formula  case  theory  remark  result
non-crystalline AlOF  ligand transfer F* + SOCl2 → Cl* + SOFCl, which hands Cl to a top Al atom (originally bonded to 4 F and 2 O), 1.39 nm² cell  RPBE//r2SCAN+rVV10  r2SCAN+rVV10 missed its lab check on barriers; a higher saddle may lie on the way; a lower path may exist; includes a rearrangement after desorption; one site of one small amorphous model; the barrier may be largely the molecule's release from another site; the starting site has a lower form  largest cumulative energy rise from any state to a later one on the reaction and desorption pathway 1.53 eV
N migration toward the Si/Ti-terminated (0001) face of Ti5Si3 from just beneath it  2.1 N atoms/nm², from its most stable site 2.15 to 4.3 Å deep to that up to 2.15 Å deep  RPBE on rescaled rev-vdW-DF2 geometries  not checked against measurements  overall ΔE‡ (no ZPE correction) 3.07 eV